Calculated properties

Formula  System  Theory  Remark  Isotropic ¹H hyperfine coupling [MHz]  Principal ¹H hyperfine value (smallest in size) [MHz]  Principal ¹H hyperfine value (middle in size) [MHz]  Principal ¹H hyperfine value (largest in size) [MHz]
a-InGaZnO (In:Ga:Zn = 1:3:2)  H atom (neighbours Zn at 1.71 Å (which has 4 O), Zn at 1.86 Å (3 O); nearest O at 2.41 and 2.43 Å) with the most spin in its sphere at interstitial H (charge 0; as H on metal; nearest metals Zn at 1.7 Å, Zn at 1.9 Å, Zn at 2.7 Å, In at 2.8 Å and Zn at 2.8 Å)  LAK on r²SCAN geometries  a learned potential made the glass; this form is never the stable one in HSE06  793  791  793  795